Calculated properties

monoclinic TiSiN$_2$O in Cc
functional: GGA-PBEsol
average bond length from Ti to its 4 closest atoms: 1.883 Å

TiSn2Si3O12 in P2
functional: GGA-PBEsol
average bond length from Ti to its 4 closest atoms: 1.801 Å
average bond length from Sn to its 4 closest atoms: 1.941 Å

GeTiN2O in P21
functional: GGA-PBEsol
average bond length from Ti to its 4 closest atoms: 1.882 Å